| compound | case | functional | remark | bulk-based ionization potential (IP) of the positive polar face [eV] | ionization energy from the bulk VBM at the negative polar surface [eV] |
|---|---|---|---|---|---|
| a free-standing (011) film of 4 cation layers cut from polar orthorhombic (Pca21) HfO2 | polar axis c, with 1 × (OH⁻ added on the positive face and H⁺ added on the negative face) per 37 Å² cell | HSE06 on r2SCAN+rVV10 geometries | this method missed its lab check; sensitive to the arrangement of H; the k-mesh can miss a band edge | 8.17 | 6.88 |